{"formula": "monoclinic Sr₂Bi₂O₅", "sg": "P2₁/c", "xc": "SCAN", "calculated band gap [eV]": 2.37}